Calculated properties

[r2SCAN+rVV10] K2Ba3Hf2O5ClF5 (P4mm): electron effective mass m* = 0.54 m_0
[r2SCAN, without spin-orbit coupling, over all directions] tetragonal Ge2SiO6 (P4_2/mnm, #136): electron effective mass m* = 0.34 m_0